DFT results

Ba$_2$P$_7$I [P2$_1$/m, monoclinic], substitutional S impurity at the P site (site 5 of 5), 1-in-28 replacement | r²SCAN | cell spin magnetic moment: 1 Bohr magnetons | max. atomic spin moment m$_s$: 0.188 Bohr magnetons
Mg$_5$NiZn$_4$ [P4/mmm, tetragonal] | MS-PBEl (remark: doubtful: it includes the strain energy of another functional's geometry) | formation energy per atom: -0.09 eV/atom
SnPtGe [F$\bar{4}$3m, cubic] | r²SCAN | electronic DOS in a window of about ±0.4 eV centered on the Fermi energy: 0.372 states/eV per atom
La$_4$PdAg$_3$ [P4/mmm, tetragonal] | GGA-PBEsol | electronic DOS in a window of about ±0.2 eV centered on the Fermi energy: 1.122 states/eV per atom | arithmetic mean of the Voigt and Reuss shear moduli: 13.55 GPa | Hill Young's modulus E$_H$: 37.87 GPa | c$_{11}$: 72.86 GPa | c$_{12}$: 57.22 GPa | c$_{13}$: 55.32 GPa
VPtS$_4$ [C2/m, monoclinic], isolated sheet, 1L | r2SCAN+D3(BJ) | cleavage energy: 0.46 J/m2
TiNb$_2$C(10$\bar{1}$0) surface [P6$_3$/mmc, hexagonal], 13.3 Å thick | GGA-PBEsol | WF: 3.62 eV
Ti$_4$CrCN$_4$ [R$\bar{3}$m, rhombohedral], neutral N-site vacancy (next to 3 Cr and 3 Ti), supercell size: 40 atoms | HSE | cell spin magnetic moment: 6.444 Bohr magnetons | max. atomic spin moment m$_s$: 2.477 Bohr magnetons
Rh$_7$Pt$_2$(10$\bar{1}$0) surface [P$\bar{3}$1m, trigonal], 8.1 Å thick | GGA-PBEsol | electronic DOS in a window of about ±0.2 eV centered on the Fermi energy: 1.789 states/eV per atom
Sr$_2$CaAu$_2$(101) surface [P4/mbm, tetragonal], 11.8 Å thick | r²SCAN | WF: 2.74 eV
YSc$_4$AlN$_6$ [P3m1, trigonal] | r2SCAN+D3(BJ)-ATM | calculated largest gap near E$_F$: 0.423 eV | calculated energy gap between occupied and unoccupied states: 0.423 eV
Ti$_4$ZnGa$_{11}$ [P4mm, tetragonal], substitutional Nb impurity at the Ti site (site 3 of 4), doped with 25% niobium | HSE | electronic DOS in a window of about ±0.4 eV centered on the Fermi energy: 0.226 states/eV per atom
Ti$_3$Ir$_2$NiSi$_3$ [P$\bar{6}$2m, hexagonal] | r2SCAN+rVV10 | formation energy per atom: -0.81 eV/atom
ordered Hf$_{0.75}$Zr$_{0.25}$N [R3m, rhombohedral], neutral N-site vacancy (site 3 of 4), supercell size: 32 atoms | rMS-RPBEl | electronic DOS in a window of about ±0.4 eV centered on the Fermi energy: 0.347 states/eV per atom
Ag$_2$CuAl [P2/m, monoclinic] | vdW-DF | electronic DOS in a window of about ±0.4 eV centered on the Fermi energy: 0.279 states/eV per atom
Ca$_5$Zn$_2$Al [Fmmm, orthorhombic], substitutional Hg impurity at the Zn site, 1-in-8 replacement | HSE | electronic DOS in a window of about ±0.4 eV centered on the Fermi energy: 0.587 states/eV per atom
ZrRhAs [F$\bar{4}$3m, cubic], neutral As-site vacancy, supercell size: 24 atoms | r²SCAN | mean outward NN displacement Δr around the defect: 0.067 Å | maximum host-atom displacement Δr$_{max}$: 0.067 Å
CaAuAl [P31m, trigonal], neutral Au antisite on the Ca site, supercell size: 27 atoms | sX-LDA | electronic DOS in a window of about ±0.4 eV centered on the Fermi energy: 0.438 states/eV per atom
PtSbSe [P3m1], (11-20) surface, 15.5 Å film | r²SCAN | electronic DOS in a window of about ±0.2 eV centered on the Fermi energy: 0.309 states/eV per atom
Sc$_2$NiAg(110) surface [P4/mmm, tetragonal], 4.5 Å thick | r2SCAN+rVV10 | calculated electronic band gap: 0.00 eV
Pb$_3$SSe$_2$(010) surface [P2$_1$/m, monoclinic], 8.5 Å thick | TPSS | electron affinity (EA): 3.28 eV
Y$_2$PdGa$_7$ [P4mm, tetragonal], neutral native Ga interstitial, 30-atom supercell, elemental reference states | optB88-vdW (remark: doubtful: it includes the strain energy of another functional's geometry) | energy of formation: 2.36 eV
Sc2Ru12P7 [P-6], neutral P vacancy (5-fold site), 42-atom cell | r²SCAN | electronic DOS in a window of about ±0.4 eV centered on the Fermi energy: 0.579 states/eV per atom
Sc$_4$Zn(101) surface [I4/mmm, tetragonal], 9.6 Å thick | rev-vdW-DF2 | WF: 3.17 eV
BeCd$_2$O$_3$(110) surface [Cmc2$_1$, orthorhombic], 15.0 Å thick | HSE12 | calculated lowest direct band-gap energy E$_{dir}$: 2.298 eV